Computed values

Formula  Space group  Case  Method  Remark  Result
Pt3TeSe5  P3m1  -  DFT-r2SCAN  -  density of states within about 0.4 eV of the Fermi level 0.284 states/eV per atom
orthorhombic TiWSi₄  F222, orthorhombic  neutral missing Si atom (v_Si) (next to 9 Si, 3 Ti and 2 W), periodic cell with 36 atoms  DFT-PBEsol  -  density of states within about 0.4 eV of the Fermi level 0.337 states/eV per atom
TlGaSeTe  -  As dopant on a Te site (As_Te) in a sheet, doped with 11.1% arsenic  DFT-PBEsol  -  density of states within about 0.4 eV of the Fermi level 0.122 states/eV per atom
tetragonal MnFeCo₃Ni₃  P4mm, tetragonal  Pd dopant on a Ni site (Pd_Ni) (next to 4 Co, 4 Fe and 4 Ni), doped with 16.7% palladium  DFT (LDA)  -  density of states within about 0.4 eV of the Fermi level 1.344 states/eV per atom; spin polarisation near the Fermi level -13.22 %; net spin moment of the cell 22.94 μB; largest spin moment on one atom 2.703 μB
orthorhombic TaRe  Cmmm, orthorhombic  Mo dopant on a Re site (Mo_Re), sublattice concentration 1/16  DFT-PBE  -  density of states within about 0.4 eV of the Fermi level 0.547 states/eV per atom
Si4C3Ge  Amm2  neutral Ge vacancy, 32-atom cell  DFT-PBEsol  -  density of states within about 0.4 eV of the Fermi level 0.109 states/eV per atom
hexagonal Cu₂Cd₅  P6₃/mmc, hexagonal  neutral missing Cu atom (v_Cu) (12-fold site), periodic cell with 28 atoms  vdW-DF  -  density of states within about 0.4 eV of the Fermi level 0.276 states/eV per atom
trigonal NbReSi  P31m, trigonal  As dopant on a Si site (As_Si) (6-fold site), sublattice concentration 1/9  DFT-PBE  -  density of states within about 0.4 eV of the Fermi level 0.512 states/eV per atom
Ba2SbVO6  Pm  -  DFT-PBEsol  -  density of states within about 0.4 eV of the Fermi level 0.158 states/eV per atom; spin polarisation near the Fermi level 56.99 %; largest spin moment on one atom 0.379 μB
hexagonal MoNbS₂Se₂  P-6m2, hexagonal  -  vdW-DF-C09  -  density of states within about 0.4 eV of the Fermi level 0.403 states/eV per atom
tetragonal LiFeAs  P4/nmm, tetragonal  -  DFT (LDA)  doubtful  density of states within about 0.4 eV of the Fermi level 0.588 states/eV per atom
Ge3C  P3m1  -  GFN1-xTB (tight binding)  -  density of states within about 0.4 eV of the Fermi level 0.133 states/eV per atom
trigonal CoRh₂Al₃  P-3m1, trigonal  -  DFT-PBE  doubtful  density of states within about 0.4 eV of the Fermi level 0.357 states/eV per atom
tetragonal WMoGeSi₃  P4mm, tetragonal  Al dopant on a Ge site (Al_Ge), sublattice concentration 1/4  DFT-PBE  -  density of states within about 0.4 eV of the Fermi level 0.191 states/eV per atom
IrPtGe2  Pmn21  (100) surface, 5.5 Å film  DFT-r2SCAN  -  density of states within about 0.4 eV of the Fermi level 0.430 states/eV per atom
orthorhombic CrMnO₄  Cmmm, orthorhombic  -  DFT-PBEsol  -  density of states within about 0.4 eV of the Fermi level 0.375 states/eV per atom; spin polarisation near the Fermi level -62.22 %; largest spin moment on one atom 2.464 μB
rhombohedral NiAl  R-3m, rhombohedral  neutral C interstitial defect (Cᵢ), periodic cell with 32 atoms  DFT-PBE  -  density of states within about 0.4 eV of the Fermi level 0.479 states/eV per atom
trigonal CV₂  P-3m1, trigonal  -  WC  -  density of states within about 0.4 eV of the Fermi level 0.604 states/eV per atom
L10 PtFe  P4/mmm, tetragonal  neutral H interstitial defect (Hᵢ), periodic cell with 32 atoms  rSCAN  not the ground state  density of states within about 0.4 eV of the Fermi level 0.636 states/eV per atom; net spin moment of the cell 0.000 μB; largest spin moment on one atom 3.255 μB
cubic CrH₂  Fm-3m, cubic  -  AM05  not the ground state  density of states within about 0.4 eV of the Fermi level 0.650 states/eV per atom; spin polarisation near the Fermi level 20.23 %; largest spin moment on one atom 0.821 μB
trigonal ordered Sn₀.₁₂₅Ge₀.₆₂₅Si₀.₂₅  P3m1, trigonal  Bi dopant on a Sn site (Bi_Sn), sublattice concentration 1/4  DFT-PBE  doubtful  density of states within about 0.4 eV of the Fermi level 0.130 states/eV per atom
tetragonal Si₂Ge₅C  P-42m, tetragonal  -  GFN1-xTB (tight binding)  -  density of states within about 0.4 eV of the Fermi level 0.195 states/eV per atom; shear modulus (Hill average) 37.66 GPa; Young's modulus (Hill average) 98.42 GPa; energy of mixing from Si3Ge5 and Ge5C3 in the P-43m structure 111.1 meV/atom; Poisson's ratio (Hill average) 0.307; Vickers hardness (empirical estimate) 5.687 GPa
silver subfluoride (Ag₂F)  P-3m1, trigonal  neutral missing Ag atom (v_Ag), periodic cell with 27 atoms  DFT-PBE  -  density of states within about 0.4 eV of the Fermi level 0.118 states/eV per atom
hexagonal IrRhPt₆  P-6m2, hexagonal  neutral O interstitial defect (Oᵢ), periodic cell with 24 atoms  DFT-PBEsol  -  density of states within about 0.4 eV of the Fermi level 1.390 states/eV per atom
tetragonal TaNb₂Ru₉  P4/mmm, tetragonal  neutral missing Ru atom (v_Ru) (site 3 of 4), periodic cell with 24 atoms  DFT-PBE  -  density of states within about 0.4 eV of the Fermi level 1.162 states/eV per atom
MnAl  Pm-3m  Cd substituting for Al, 1 in 16  DFT-PBEsol  -  density of states within about 0.4 eV of the Fermi level 0.905 states/eV per atom; spin polarisation near the Fermi level -70.33 %; net spin moment of the cell 30.62 μB; largest spin moment on one atom 1.993 μB
hexagonal NbMoSe₂Te₂  P-6m2, hexagonal  vanadium dopant on a Nb site, doped with 25% vanadium  revPBE+D3(BJ)-ATM  doubtful  density of states within about 0.4 eV of the Fermi level 0.452 states/eV per atom; spin polarisation near the Fermi level -15.18 %
monoclinic ZrWAl₆  C2/m, monoclinic  Sn dopant on an Al site (Sn_Al) (next to 8 Al, 2 W and 2 Zr), 5.56% Sn-doped, +1% (001) epitaxial strain ({101} in tetragonal indexing)  DFT (LDA)  -  density of states within about 0.4 eV of the Fermi level 0.304 states/eV per atom
trigonal SrZn₂Sb₂  P-3m1, trigonal  neutral missing Sr atom (v_Sr), periodic cell with 30 atoms  PBE+D3  -  density of states within about 0.4 eV of the Fermi level 0.220 states/eV per atom
trigonal TiMoSe₂Te₂  P3m1, trigonal  neutral Se antisite on the Mo site (Se_Mo), periodic cell with 24 atoms  rVV10  -  density of states within about 0.4 eV of the Fermi level 0.620 states/eV per atom
tetragonal FeCoNi  I4mm, tetragonal  Zn dopant on a Ni site (Zn_Ni), doped with 20% zinc  DFT-r2SCAN  -  density of states within about 0.4 eV of the Fermi level 0.713 states/eV per atom; spin polarisation near the Fermi level -61.17 %; net spin moment of the cell 24.75 μB; largest spin moment on one atom 2.812 μB
hexagonal WN  P6₃/mmc, hexagonal  neutral N self-interstitial (Nᵢ), periodic cell with 32 atoms  DFT-PBEsol  -  density of states within about 0.4 eV of the Fermi level 0.337 states/eV per atom